At the DFT (r2SCAN) level, orthorhombic LiCaSb [Pnma, orthorhombic] shows an electron density-of-states effective mass of 1.05 m₀, an electron effective mass in the lightest direction of 0.29 m₀, an electron effective mass in the heaviest direction of 1.10 m₀, a vertical energy gap from the conduction band edge to the next band up of 0.57 eV, a m*<sub>DOS</sub>,h of 0.36 m₀ and a smallest principal effective mass of holes of 0.15 m₀.
At the hybrid DFT (HSE06) level, trigonal AgI [P-3m1, trigonal] shows a calculated direct band gap of 2.56 eV. Experiment gives AgI (wurtzite, P63mc) a band gap of 2.8 eV (300 K).
At the hybrid DFT (HSE06) level, orthorhombic CsAgICl [Cmc2<sub>1</sub>, orthorhombic] shows a calculated E<sub>gap</sub> of 3.58 eV.
At the vdW-DF3-opt2 level, InSnTeI [Pmn21] shows a ρ of 5.98 g/cm³ and a ΔE vs. competing phases of 19 meV/atom.